Calculated properties

Crystal & Space group & System & Functional & Remark & Result \\
\hline
Ti2VPt & P4/mmm & in the unit cell of Hf2VPt & hybrid DFT (HSE06) & - & density of states within about 0.2 eV of the Fermi level 0.901 states/eV per atom; mean Fermi velocity 3.866 10⁵ m/s \\
WMo2Re & P4/mmm & - & DFT (LDA) & - & formation energy 0.06 eV/atom \\
InGa2AlAs4 & Pmm2 & - & DFT (r2SCAN) & - & lowest optical phonon at the zone centre (negative if imaginary) 56.89 cm⁻¹ \\
Hf3ScTi4P4 & I4mm & - & DFT (LDA) & - & density of states within about 0.4 eV of the Fermi level 0.561 states/eV per atom \\
ScHfN2 & P6_3/mmc & - & r²SCAN+rVV10 & - & formation energy -2.12 eV/atom \\
ordered Ga0.5Al0.5N & Cm & - & DFT (r2SCAN) & - & static dielectric constant 9.0 \\
RbGaIn2Cl6 & R3 & on the lattice of RbScIn2Cl6 & SevenNet-l3i5 (machine-learned potential) & without LO-TO splitting & highest zone-center phonon 246 cm-1 \\
Ba2SrCaTe4 & P2/m & - & DFT (r2SCAN) & - & calculated band gap 1.93 eV \\
YScAg3 & Cmcm & - & DFT (r2SCAN) & - & density 7.308 g/cm³; mean distance to the nearest neighbour 2.963 Å; lattice constant a 5.076 Å; lattice constant b 16.13 Å; lattice constant c 5.079 Å; mean distance from Sc to its 14 nearest neighbours 3.217 Å \\
Ga2C & P6_3/mmc & - & DFT (PBEsol) & - & resistivity from phonons at 300 K (in the basal plane) 62.72 μΩ cm; resistivity from phonons at 300 K (along c) 19.15 μΩ cm; electron-phonon coupling constant λ 0.232; electrons' mean free path at 300 K 13.93 nm \\
Cs5CuSb2 & R-3m & - & DFT (PBEsol) & - & volume 42.3 Å³/atom \\
HfRuI6 & P-31m & +1.5% biaxial strain parallel to (0001) & DFT (LDA) & - & lowest optical phonon at the zone centre (negative if imaginary) -54.99 cm⁻¹ \\